Simulation summary

gas-phase protolysis Ta((CH3)3CN)(N(CH3)2)3 + (CH3)3CNH2 → Ta((CH3)3CNH)((CH3)3CN)(N(CH3)2)2 + HN(CH3)2 | PBE0-D3(BJ)//ωB97X-D3(BJ) (remark: the same calculation in ωB97M-V missed its lab check on activation energies) | singlet TS enthalpy relative to isolated reactants (T = 298 K) 7.3 kJ/mol
the gas-phase abstraction Ru(cod)(CO)3 + Cl → Ru(cyclo[CH2CH2CHCHCH2CHCHCH])(CO)3 + HCl, cod: 1,5-cyclooctadiene | ωB97M-V//ωB97X-D3(BJ) (remark: this method missed its lab check on activation energies) | Δ‡H at 298 K (doublet PES, referenced to separated reactants) -58.1 kJ/mol
the gas-phase protolysis SiH3N(CH3)2 + CH3C(O)OH → SiH3OC(CH3)(O) + HN(CH3)2 | PW6B95-D3(BJ)//ωB97X-D3(BJ) (remark: the same calculation in ωB97M-V missed its lab check on activation energies) | singlet TS enthalpy relative to isolated reactants (T = 298 K) -20.2 kJ/mol
the gas-phase addition Mo((CH3)3CN)2(N(CH3)2)2 + SiH4 → Mo((CH3)3CNH)((CH3)3CN)(N(CH3)2)2(SiH3) | ωB97M-V//ωB97X-D3(BJ) (remark: not checked against measurements) | singlet TS enthalpy relative to isolated reactants (T = 298 K) 172.9 kJ/mol